Calculated properties

SCAN+rVV10 run on IrB (space group Pnma), (001) surface, 8.1 Å film (remark: doubtful: it includes the strain energy of another functional's geometry) finished: surface formation energy = 3.0 J/m²
DFT (PBEsol) run on AlPd6Ba2Sb(11-20) slab (space group R-3m), d_slab = 6.8 Å (remark: doubtful: the cells may differ in a second way, such as a distortion that only some of them made, so their differences needn't come from the stated change) finished: electron work function = 3.9 eV
hybrid DFT (HSE06) run on In3Sr9O2 (space group P-3) finished: average DOS within approximately ±0.4 eV of the Fermi level = 0.698 states/eV per atom
DFT (r2SCAN) run on 3R-tungsten diselenide finished: calculated E_g = 1.2 eV [experimental value: WSe2 (P63/mmc): band gap 1.2 eV (n-type)]